optB88-vdW gives SbAt3 (R-3, #148) (remark: without LO-TO splitting) a maximum zone-center phonon frequency (no LO-TO splitting) of 139 cm⁻¹.

PET-OMAD-S (machine-learned potential) predicts that RhNbZr2 (P4/mmm, #123) (remark: without LO-TO splitting) has a maximum zone-center phonon frequency (no LO-TO splitting) of 204 cm⁻¹.

PBEsol predicts that MnBaP2Se8 (P-3, #147) (remark: without LO-TO splitting) has a maximum zone-center phonon frequency (no LO-TO splitting) of 434 cm⁻¹.

PBEsol predicts that Fe6Ge2P (P-62m, #189) (remark: without LO-TO splitting) has a maximum zone-center phonon frequency (no LO-TO splitting) of 456 cm⁻¹.

PET-OMAD-S (machine-learned potential) gives CdBa2P2 (Cmc2_1, #36) (remark: without LO-TO splitting) a maximum zone-center phonon frequency (no LO-TO splitting) of 240 cm⁻¹.

SevenNet-l3i5 (machine-learned potential) predicts that TiZrAs2 (P-3m1, #164) (remark: without LO-TO splitting) has a maximum zone-center phonon frequency (no LO-TO splitting) of 243 cm⁻¹.

PBEsol predicts that Sn2Ca6O (Fm-3m, #225) (remark: without LO-TO splitting) has a maximum zone-center phonon frequency (no LO-TO splitting) of 314 cm⁻¹.

PBEsol gives Sc2InGa2N5 (C2/m) (remark: without LO-TO splitting) a maximum zone-center phonon frequency (no LO-TO splitting) of 605 cm⁻¹.

PET-MAD-S 1.6 (machine-learned potential) gives In3Se2 (Fdd2, #43) (remark: without LO-TO splitting) a maximum zone-center phonon frequency (no LO-TO splitting) of 161 cm⁻¹.

LDA predicts that KLiCu2Cl4 (I222) (remark: without LO-TO splitting) has a maximum zone-center phonon frequency (no LO-TO splitting) of 386 cm⁻¹.

PBEsol predicts that Ir2Hf2La (I4/mmm, #139) (remark: without LO-TO splitting) has a maximum zone-center phonon frequency (no LO-TO splitting) of 174 cm⁻¹.

PBEsol gives Bi2GaIn6 (C2/m, #12) (remark: without LO-TO splitting) a maximum zone-center phonon frequency (no LO-TO splitting) of 121 cm⁻¹.

PET-MAD-S 1.6 (machine-learned potential) predicts that Mo3Nb (R-3m, #166) (remark: without LO-TO splitting) has a maximum zone-center phonon frequency (no LO-TO splitting) of 225 cm⁻¹.

SevenNet-l3i5 (machine-learned potential) gives CuAg (P4/mmm, #123) (remark: without LO-TO splitting) a maximum zone-center phonon frequency (no LO-TO splitting) of 231 cm⁻¹.

PBEsol predicts that Al4Cr (I4/m, #87) (remark: without LO-TO splitting) has a maximum zone-center phonon frequency (no LO-TO splitting) of 402 cm⁻¹.

PBEsol gives AlNb4B (P4/mcc, #124) (remark: without LO-TO splitting) a maximum zone-center phonon frequency (no LO-TO splitting) of 561 cm⁻¹.